First-principles data

| Compound | Space group | System | Method | Remark | Result |
|---|---|---|---|---|---|
| cubic boron arsenide | F-43m | cobalt hopping between interstitial positions, path: the lowest for long-range travel, charge 0 | DFT-r2SCAN | not checked against measurements | migration barrier at a hydrostatic volumetric strain of -1.5% 1.479 eV; migration barrier at a hydrostatic volumetric strain of +1.5% 1.369 eV; migration energy at -2% biaxial strain in the (001) plane for the most favorable orientation 1.533 eV; migration energy at +2% biaxial strain in the (001) plane for the most favorable orientation 1.302 eV; migration energy at -1% strain under uniaxial stress along [110], most favorable orientation 1.417 eV; migration energy at +1% strain under uniaxial stress along [110], most favorable orientation 1.371 eV |
| argutite (germanium oxide) | - | tantalum hopping between interstitial positions, path: the lowest for long-range travel along one line, charge +3 | DFT-r2SCAN | a rival form or path lies close; not checked against measurements | migration barrier at a hydrostatic volumetric strain of -1.5% 2.822 eV; migration barrier at a hydrostatic volumetric strain of +1.5% 2.951 eV; E<sub>m</sub> at -2% biaxial (001) in-plane strain 2.745 eV; E<sub>m</sub> at +2% biaxial (001) in-plane strain 2.868 eV; migration energy at -1% strain under uniaxial stress along [100], most favorable orientation 2.833 eV; migration energy at +1% strain under uniaxial stress along [100], most favorable orientation 2.846 eV |